rev-vdW-DF2 gives outward diffusion of F at the Ni-terminated δ-Ni2Si(100) surface (axes b < a < c, 1.9 F atoms/nm², from its most stable site up to 2.15 Å deep to that on the surface) (remark: not checked against measurements; rough, as the saddle is mainly a motion of other atoms; the saddle leads to a state with a displaced host atom) a ZPE correction to the activation energy of -0.02 eV and a frequency prefactor evaluated at 300 °C of 6.1e+12 s⁻¹.